Calculated properties

orthorhombic Ti3O3N2 [#63], temperature: 300, grain: 20, mass of: Ti, mass: 91.2 / Boltzmann equation in the hybrid HSE06, with Ti's mass set to 91.2 / HSE06 mean phonon thermal conductivity κ_ph from the Boltzmann transport equation for 20 nm grains at room temperature with the mass of one atomic species altered: 3.71 W m⁻¹ K⁻¹
tetragonal cesium zinc tin telluride Cs2ZnSnTe4 [#121], temperature: 300, grain: 20, mass of: Cs, mass: 300.0 / Boltzmann equation in the hybrid HSE06, with Cs's mass set to 300 / HSE06 mean phonon thermal conductivity κ_ph from the Boltzmann transport equation for 20 nm grains at room temperature with the mass of one atomic species altered: 0.44 W m⁻¹ K⁻¹
cubic pyrochlore Y2Ge2O7, temperature: 300, grain: 20, mass of: Ge, mass: 260.0 / Boltzmann equation in the hybrid HSE06, with Ge's mass set to 260 / HSE06 mean phonon thermal conductivity κ_ph from the Boltzmann transport equation for 20 nm grains at room temperature with the mass of one atomic species altered: 2.86 W m⁻¹ K⁻¹
pyrochlore Sn2La2O7, temperature: 300, grain: 20, mass of: La, mass: 45.0 / Boltzmann equation in the hybrid HSE06, with La's mass set to 45 / HSE06 mean phonon thermal conductivity κ_ph from the Boltzmann transport equation for 20 nm grains at room temperature with the mass of one atomic species altered: 2.80 W m⁻¹ K⁻¹